Calculated properties

formula & symmetry & functional & E_form [eV atom⁻¹] \\
\hline
PtSbPS4 & C2/m & r2SCAN+rVV10 & -0.24 \\